- W₂MoO₉ (#65): PET-OMAD-S (machine-learned potential) (remark: without LO-TO splitting) highest phonon wavenumber at q = 0 (without LO–TO splitting) 947 cm^-1
- thortveitite-type Y₂Si₂O₇, +1.5% uniaxial strain along [010], other dimensions held: PBE (remark: without LO-TO splitting) highest phonon wavenumber at q = 0 (without LO–TO splitting) 1041 cm^-1
- MgZn2S2Se (P3m1), at 2 GPa: LAK calculated band-gap energy 2.80 eV
- ZrHfGeN (R3m): PET-MAD-S 1.6 (machine-learned potential) B0 167 GPa
- RuMoN₂ (#166), at 8 GPa: r²SCAN+rVV10 near-Fermi-level density of states (DOS, window half-width ≈ 0.2 eV) 0.699 states/eV per atom, average electron speed at the Fermi level 4.582 10⁵ m/s
- ordered Mg₀.₄Zn₀.₆O (#44), -4.5% uniaxial strain along [100]: MACE-MPA-0 (machine-learned potential) energy difference ΔE with respect to the unstrained lattice 10.62 meV/atom, uniaxial stress (tension positive) -6.218 GPa
- Mg2GeZnS4 (P4mm), +1.5% shear strain between [100] and [001]: LDA (remark: doubtful: the cells may differ in a second way, such as a distortion that only some of them made, so their differences needn't come from the stated change) near-Fermi-level density of states (DOS, window half-width ≈ 0.2 eV) 0.050 states/eV per atom, energy difference ΔE with respect to the unstrained lattice 0.370 meV/atom
- TaWSe₄ (#10): rev-vdW-DF2 near-Fermi-level density of states (DOS, window half-width ≈ 0.2 eV) 0.500 states/eV per atom
- YMn2Ge2C (P4/mmm): PBE ρ_calc 7.062 g/cm^3, nearest-neighbor distance averaged over all atoms 2.254 Å, cell length a 3.919 Å, lattice parameter c 5.452 Å, avg. NN distance at the Y site (18 neighbors) 3.142 Å
- TiSiO₄ (#150): revTPSS (remark: doubtful: it includes the strain energy of another functional's geometry) ΔEf -2.81 eV atom⁻¹
- ordered Sn₀.₅Ge₀.₅Se₂ (#164), +2.4% uniaxial strain along [0001], other dimensions held: rev-vdW-DF2 near-Fermi-level density of states (DOS, window half-width ≈ 0.2 eV) 0.311 states/eV per atom, energy difference ΔE with respect to the unstrained lattice 1.121 meV/atom, uniaxial stress (tension positive) 0.544 GPa
- GaTa (#65), +3% uniaxial strain along [010]: MACE-MPA-0 (machine-learned potential) lowest q = 0 optical phonon frequency ν_opt (minus sign if imaginary) 45.79 cm^-1